| formula | case | theory | remark | surface stress σ_s parallel to the 5.26 Å side of the cell (+ tensile, − compressive) [N/m] | surface stress perpendicular to the 5.26 Å cell edge (tensile positive) [N/m] | magnitude of the shear component of the surface stress along the 5.26 Å axis [N/m] |
|---|---|---|---|---|---|---|
| antipolar Pbca ZrO2 (001) slab in vacuum (6 cation layers) | 10.1 x 5.3 x 5.1 Å reference cell for hkl, uncovered surfaces | r2SCAN+rVV10 | not checked against measurements | 0.79 | 1.09 | 0.00 |